TaW₂ReS₈ (space group Pmm2) by rev-vdW-DF2 (remark: doubtful: it includes the strain energy of another functional's geometry) => E_f -0.95 eV atom⁻¹
tungsten trioxide (WO₃) (space group Pm-3m), under uniaxial strain of +2% in the [001] direction, other dimensions fixed by rev-vdW-DF2 => lowest Γ-point phonon frequency excluding acoustic modes (imaginary reported as negative) -360.2 cm^-1
ScAg₂ (space group I4/mmm), in the unit cell of ScCu₂ by PBE => electronic density of states near the Fermi level (within about 0.2 eV) 0.330 states/eV per atom, average vF 5.606 10⁵ m/s, direction-averaged Drude plasma frequency 4.658 eV, basal-plane Drude plasma energy ħω_p 4.948 eV, Drude plasma frequency for light polarized along c 4.016 eV, direction-averaged resistivity scaling figure of merit (ρ0λ) 14.77 10⁻¹⁶ Ω m²
WMoS2Se2 (space group P-6m2), -1.5% biaxial strain in the (0001) plane by PBE+D3(BJ) => lowest Γ-point phonon frequency excluding acoustic modes (imaginary reported as negative) 32.95 cm^-1
Ca₂FeSbO₆ (space group P2₁/m), biaxial ε∥ = +3%, (100) plane by MACE-MPA-0 (machine-learned potential) (remark: not the ground state) => volume per atom 12.6 A^3/atom
Ni₂Cu₃ (space group C2/m), biaxial ε∥ = +2.4%, (001) plane by PBE (remark: doubtful) => electronic density of states near the Fermi level (within about 0.2 eV) 0.779 states/eV per atom
mercury(I) oxide (Hg₂O) (space group Pn-3m), in the unit cell of Ag₂O by MACE-MPA-0 (machine-learned potential) => lowest Γ-point phonon frequency excluding acoustic modes (imaginary reported as negative) -72.58 cm^-1
ordered Sn₀.₂₅Ge₀.₇₅ (space group R3m), +2% biaxial (11-20) strain at constant perpendicular cell length by GFN1-xTB (tight binding) => ΔE vs. the undeformed cell 9.511 meV atom⁻¹, average in-plane normal stress (+ tensile, − compressive) 2.718 GPa